crystal & symmetry & system & measured & functional & remark & result \\
\hline
Zr3TaC2N2 & #166 & - & - & SCAN+rVV10 & - & mean density of states in a window of roughly ±0.2 eV centred on EF 0.292 states/eV per atom \\
CdAl2GeSbAs3 & #8 & - & - & r2SCAN meta-GGA & - & direction-averaged hole mass mh (harmonic mean) 0.175 m0; maximum phonon frequency at Γ (simulation cell) 343.9 cm-1 \\
Mo4S3Se2Te3 & P3m1 & - & - & r2SCAN+rVV10 & - & lattice parameter a 3.336 Å; lattice parameter c 26.59 Å; crystallographic density Dx 6.615 g/cm^3; mean NN distance 2.546 Å \\
TaZr2 & I4/mmm & - & - & r2SCAN+SOC & - & mean density of states in a window of roughly ±0.2 eV centred on EF 1.366 states/eV per atom \\
VGaF6 & R-3 & +2.25% biaxial strain in the (0001) plane & - & r2SCAN meta-GGA & - & maximum local spin moment 1.656 μ_B; strain energy 1.553 meV atom⁻¹; mean in-plane stress (negative in compression) 0.890 GPa \\
InGaB3N5 & Cm & - & - & DFT (PBEsol) & - & direction-averaged hole mass mh (harmonic mean) 0.869 m0 \\
alpha-titanium & - & -1% axial strain in the [11-20] direction & - & AM05 & without LO-TO splitting & highest Γ-point phonon frequency 192 cm-1 \\
ordered Mg0.25Hg0.5Zn0.25Se & #160 & - & - & DFT (PBEsol) & - & lowest Γ-point phonon frequency excluding acoustic modes (imaginary reported as negative) 19.79 cm-1 \\
Zn3WN4 & #121 & - & - & EV93 & - & calculated minimum vertical band gap 2.442 eV \\
V2PtS2Se4 & #156 & - & - & GAM & - & mean density of states in a window of roughly ±0.2 eV centred on EF 0.515 states/eV per atom; spin polarization P close to the Fermi level 74.53 %; maximum local spin moment 1.619 μ_B \\
yttrium orthochromite (YCrO3) & #167 & - & YCrO3 (orthorhombic perovskite, Pnma): ordered moment 3 μB (for Cr, neutron diffraction) & PBEsol+SOC & not the ground state & maximum local spin moment 2.705 μ_B; maximum absolute local orbital moment 0.031 μ_B \\
Rb2SeI6 & #225 & - & - & DFT (PBEsol) & - & G_Hill 6.08 GPa; Hill Young's modulus EH 15.89 GPa; elastic stiffness c11 18.74 GPa; elastic stiffness c12 11.29 GPa; elastic stiffness c44 8.44 GPa \\
Mo2Ru2CoIrSi6 & Fmm2 & - & - & r2SCAN meta-GGA & - & lattice parameter a 7.944 Å; b lattice parameter 8.037 Å; lattice parameter c 11.38 Å; crystallographic density Dx 7.442 g/cm^3; mean NN distance 2.385 Å; shortest bond length from Ir to its first coordination sphere 2.478 Å \\
ZrTiCo2Cu2In2 & P-4m2 & - & - & MVS & - & calculated energy band gap 0.00 eV \\
aluminium monoxycarbide (Al2CO) & #115 & - & - & TASK & - & electron effective mass m* 0.30 m0 \\
Co3Ga2Ge & #65 & [100], [001] shear strain component = +3.6% & - & MACE-MPA-0 (machine-learned potential) & - & strain energy 4.186 meV atom⁻¹; τ_shear 3.146 GPa \\
LiYPtPb & #216 & - & - & PET-OMat-S+D3(BJ) (machine-learned potential) & without LO-TO splitting & highest Γ-point phonon frequency 315 cm-1 \\
SnGe4O9 & #5 & - & - & AM05 & doubtful: it includes the strain energy of another functional's geometry & E_f -1.44 eV atom⁻¹ \\
ordered Ga0.5Al0.5BN2 & #6 & +3% equibiaxial strain in (010) & - & r2SCAN meta-GGA & - & lattice parameter a 4.761 Å; b lattice parameter 2.796 Å; lattice parameter c 5.189 Å; crystallographic density Dx 4.191 g/cm^3; mean NN distance 1.692 Å; shortest bond length from N to its first coordination sphere 1.579 Å \\
Zr3Ir6Fe2Co & #12 & - & - & DFT (PBEsol) & - & formation energy referenced to the P4/mmm phases of ZrIr2Co and ZrIr2Fe -1.943 meV atom⁻¹; Poisson's ratio νH in the Hill approximation 0.283; aggregate compressional wave velocity VP 5.207 km s⁻¹; transverse sound velocity vt of the polycrystalline aggregate 2.865 km s⁻¹; Debye temperature (elastic) 389.3 K \\
Ti3Mn & #71 & at 1.5 GPa & - & PET-OMAD-S (machine-learned potential) & - & atomic volume 14.4 A^3/atom \\
ordered Ti3ZnAl1.5In0.5 & #107 & - & - & DFT (PBEsol) & - & mean density of states in a window of roughly ±0.4 eV centred on EF 0.883 states/eV per atom; G_Hill 64.19 GPa; Hill Young's modulus EH 163.2 GPa; maximum phonon frequency at Γ (simulation cell) 334.8 cm-1; formation energy referenced to the P4/mmm phases of Ti3ZnAl2 and Ti3ZnIn2 1.796 meV atom⁻¹; Poisson's ratio νH in the Hill approximation 0.272 \\
zinc-blende cadmium(II) telluride & #216 & - & a = 6.477 Å (cubic), density 5.87 g/cm³ (zincblende) & r2SCAN meta-GGA & - & lattice parameter a 6.558 Å; crystallographic density Dx 5.653 g/cm^3; mean NN distance 2.840 Å; shortest bond length from Te to its first coordination sphere 2.840 Å; maximum first-shell bond length around tellurium 2.840 Å \\
InCu & P63/mmc & - & - & MACE-MPA-0 (machine-learned potential) & without LO-TO splitting & highest Γ-point phonon frequency 206 cm-1 \\
titanium orthosilicate (TiSiO4) & #82 & - & - & DFT (PBEsol) & - & G_Hill 25.32 GPa; Hill Young's modulus EH 70.14 GPa; elastic stiffness c11 140.1 GPa; elastic stiffness c12 72.63 GPa; elastic stiffness c13 91.26 GPa \\
Ir4S3OCl4 & #156 & - & - & HSE06+D3 & doubtful: the cell and its end members may not have kept one structure & formation energy referenced to the P3m1 phases of IrSCl and IrOCl 5.663 meV atom⁻¹ \\
rubidium hexachlorozirconate (Rb2ZrCl6) & #148 & - & - & rVV10 & - & E_f -2.20 eV atom⁻¹ \\
Na2Pb2S3 & C2/m & +1.5% uniaxial strain along [001], other dimensions held & - & DFT (PBEsol) & - & lowest Γ-point phonon frequency excluding acoustic modes (imaginary reported as negative) 44.90 cm-1; mean clamped-ion dielectric constant 6.660; orientationally averaged refractive index in the long-wavelength limit 2.581 \\
AuIn3As2Te2 & #115 & - & - & PET-OMat-S (machine-learned potential) & - & bulk modulus K 44 GPa \\
Ca2Cd3Se4Te & #8 & - & - & B1WC & - & atomic volume 24.6 A^3/atom \\
Nb5Pt3 & Cmmm & - & - & DFT (PBEsol) & - & bulk modulus K 230 GPa \\
NbCoSi & #216 & - & - & AM05 & - & E_f -0.72 eV atom⁻¹ \\